Compound	Symmetry	System	Method	Result
alpha-Al2O3	R-3c, No. 167	Tc on the Al site (Tc_Al), charge +1, spin 3/2, about C3 symmetry, nucleus: Al with 6 O at 1.82 to 2.05 Å, 2.72 Å from the atom with the most spin	HSE	quadrupole coupling constant CQ(²⁷Al) 6.14 MHz; nuclear quadrupole coupling asymmetry η 0.00; spin density integrated over the atom's Voronoi cell 0.002 electrons; atomic p spin population ρp (PAW sphere) -0.001 electrons
AlN	-	Ru on the Al site (Ru_Al), charge 0, spin 1/2, about C1 symmetry, nucleus: Al with 4 N at 1.88 to 1.91 Å, 3.21 Å from the atom with the most spin	PBEsol on HSE06 geometries	quadrupole coupling constant CQ(²⁷Al) 3.02 MHz; spin density integrated over the atom's Voronoi cell 0.004 electrons